r²SCAN gives orthorhombic V3HfCN2 (Imm2, no. 44) a V/N of 10.7 Å³ per atom. HSE gives Ca4CdCuO6 (C2/m) a calculated energy band gap of 2.59 eV.